We ran B2GP-PLYP-D3(BJ)//ωB97X-D3(BJ) on gas-phase SnCl(NH2)⁺ production via e⁻ + SnCl(NH2)2 → SnCl(NH2)⁺ + NH2 + 2e⁻ (remark: not checked against measurements) and found that its thermodynamic threshold energy at 0 K is 10.11 eV.
When the reaction Si-O + HCl → Si-Cl + H-O of one molecule with one Si-O bond in amorphous SiO2 with one OH group to six Si (modelled as Si36O75H6) (at one 1.64 Å bond picked as typical, with the attacked Si bonded to 4 O, and the leaving O to 2 Si at an angle of 132° to the bond, in the product) is calculated with r2SCAN+rVV10 (remark: the glass is a bond-switching model), the leaving-group distance d(Si–O_lg) at the attacked Si is 3.11 angstrom, the distance between the attacked Si and the Cl of the molecule is 2.01 angstrom, the Cl(molecule)–H(transferred) distance is 3.57 angstrom and the distance between the leaving O and the transferred H is 0.97 angstrom.
We ran r2SCAN+rVV10 on a free-standing (100) slab of polar orthorhombic (Pca21) ZrO2 with 6 cation layers (polar axis along c, 2 O replaced by NH on each surface per 26 Å² cell) (remark: not checked against measurements; sensitive to the arrangement of H) and found that its absolute value of the vacuum-level discontinuity across the film is 0.00 eV and its change in ionization potential relative to the bare film (from the bulk VBM, averaged over both surfaces) is -1.85 eV.
We ran HSE on an O atom (bonded to 1 Ge at 1.72 Å and 1 Al at 1.78 Å with an angle of 164°; 1.4 Å into the amorphous Al2O3 from the interface) in a stack of Al2O3-on-germanium system with (001) substrate orientation (remark: one small model of the interface) and found that its ground-state O partial charge from intrinsic atomic orbitals is -0.83 e.
When the aqueous cleavage of the Hf-N bond of Hf(NH2)3-NHHf(NH2)3 (a cluster model of a nitrogen-rich nitride of Hf) by acid hydrolysis with H3O⁺ (3 further explicit waters, etchant at 1 mol/L, hydrolysis) is calculated with PBE0-D3(BJ)/SMD//B3LYP-D4 (remark: this method missed its lab check; the metal has fewer neighbors than in many solids, so may react far more easily than its film; the metal may hold too few waters; ωB97M-V's barriers on metals are below measured ones; forms with a further bridge, which can be much lower, were left out), the ΔG‡ at 25 °C (maximum rise in G from the reactants or any prior minimum) is 30.3 kJ/mol and the log10 of the Eyring rate constant per bond (s⁻¹) at 25 °C and 1 M etchant is 7.5.
We ran ωB97M-V/SMD//B3LYP-D4 with no outer waters on the aqueous conversion of [Pt(SO4)(H2O)3] (square planar, singlet, ligand bound by 1 sulfuryl O) to [Pt(SO4)(H2O)2] (square planar, singlet, ligand bound by 2 sulfuryl O) (balanced by liquid water; ligand, in any protonation state: sulfate) (remark: not checked against measurements) and found that its standard Gibbs free energy change at 25 °C is 8.9 kJ/mol.
We ran r²SCAN on YAu2 (I4/mmm, No. 139) (r2SCAN-optimized geometry) and found that its ballistic conductance per unit area across the (001) plane is 0.491 ×10¹⁵ S/m², its ballistic conductance per unit area across the (100) plane is 0.437 ×10¹⁵ S/m², its ballistic conductance per unit area across the (110) plane is 0.450 ×10¹⁵ S/m², its ballistic conductance per unit area across the (101) plane is 0.457 ×10¹⁵ S/m² and its ballistic conductance per unit area across the (111) plane is 0.458 ×10¹⁵ S/m².
We ran r2SCAN on r2SCAN+rVV10 geometries on a surface Ti atom (bonded to 5 N, and to N of the adsorbate; 0.1 Å below the adsorbate-free surface's top heavy atom) beside intact adsorbed SiMe3(NMe2) on pristine TiN(100) (at a coverage of 0.86/nm²) and found that its Bader effective charge of titanium in the ground state is 1.85 e and its Bader charge of Ti with the core hole (hole charge included) is 1.47 e.
We ran GGA-PBEsol on Si-substituted Pca2₁ HfO2, 6.25% of cation sites ((111) layer biaxially strained by -2%, one Hf30Si2O64 quasirandom cell, no configurational averaging) (remark: not checked against measurements) and found that its lattice parameter a is 5.237 angstrom, its lattice parameter b is 4.947 angstrom and its c-axis length is 4.985 angstrom.
When adsorbed H atom on I-precovered Rh(111), I precoverage 6.0 × 10¹⁴ cm⁻² (supercell area of 1.01 nm²) is calculated with RPBE//rev-vdW-DF2 (remark: the same calculation in rev-vdW-DF2 missed its lab check on clean surfaces), the formation energy relative to H2(g) is -0.14 eV and the E_ads − E_ads(clean surface), positive if weaker is 0.24 eV.
When a surface Ir atom (bonded to H and 9 Ir; 1.2 Å below the adsorbate-free surface's top heavy atom) beside reacted HCl (split into Cl (on Ir) and H (on Ir)) on p(2×2)-O/Ir(111) (0.25 ML, fcc hollow) (at a coverage of 0.98/nm²) is calculated with RPBE ΔSCF on r2SCAN+rVV10 geometries (remark: other products may be lower), the BE(Ir 4f7/2) relative to the Fermi edge with single-line experimental calibration is 60.42 eV and the EB(Ir 4f7/2) − EB(substrate Ir 4f7/2) is -0.39 eV.
When the sodium–nickel neutral-atom pair in isolation (unrestricted formalism, lowest electronic state obtained) is calculated with scalar-relativistic r2SCAN, the number of excess majority-spin electrons at a distance of 1.6 Å is 1, the number of excess majority-spin electrons at a distance of 1.8 Å is 1, the number of excess majority-spin electrons at a distance of 2 Å is 1 and the number of excess majority-spin electrons at a distance of 2.2 Å is 1.